Al₂Ga₂GeO₈ (C2/m, no. 12) / MACE-MPA-0+D3(BJ) (machine-learned potential) (remark: without LO-TO splitting) / highest Γ-point phonon frequency: 784 cm⁻¹
Hg₂SeTe(11-20) surface (R3m, no. 160), thickness t = 6.7 Å / DFT-PBEsol / ionization potential: 5.1 eV
AuCuSn8 (C222) / MACE-MPA-0 (machine-learned potential) / volume: 25 Å3/atom
Cu₂Y (Imma, no. 74) / DFT (LDA) / density of states N(E) averaged over approximately EF ± 0.2 eV: 0.611 states/eV per atom